{"compound": "α-cristobalite SiO2(101) with 4.9 single silanols per nm²", "system": "band of the skeletal bend at C bonded to three C and Hf (3 modes per cell) at the reacting site after the step O-H* + Hf(MeCp)2Me(OMe) → O-Hf(MeCp)2(OMe)* + CH4, 1.6 nm² cell", "method": "PBEsol", "remark": "such values missed their lab check in r2SCAN+rVV10; another conformer than in r2SCAN+rVV10; the product may have lower forms", "harmonic wavenumber (intensity-weighted mean) [cm-1]": 615}